Computed values

monoclinic Pb3S2Br2 (space group C2/m) was studied in MACE-MPA-0 (machine-learned potential), where its isotropic shear modulus μ (Hill approximation) equals 6.42 GPa, its E_VRH equals 16.68 GPa, its Poisson's ratio (Voigt–Reuss–Hill average) equals 0.300, its longitudinal acoustic velocity (polycrystalline average) equals 1.977 km/s, its transverse elastic wave velocity in the polycrystal equals 1.058 km/s and its Debye characteristic temperature from elastic data equals 107.6 K.